{"formula": "gas-phase abstraction TS connecting the reactants SiCl(CH3)3 + GeH3 to the products Si(CH3)3 + GeH3Cl", "case": "S = 1/2 pathway", "xc": "ωB97X-D3(BJ)", "breaking Si–Cl bond length [Å]": 2.60, "Mayer bond order (MBO) of the Si–Cl bond being broken": 0.41, "Ge-Cl distance (forming bond) [Å]": 2.54, "Mayer bond index for the forming Ge-Cl bond": 0.48}
{"formula": "product-side complex on the gas-phase silylation pathway from SnCl2 + Si2Cl6 to Sn(SiCl3)Cl + SiCl4", "case": "spin singlet", "xc": "ωB97X-D3(BJ)", "r(Si–Cl) for the bond made in the reaction [Å]": 2.02, "Mayer bond order for the silicon–chlorine bond established in the course of the reaction": 1.23}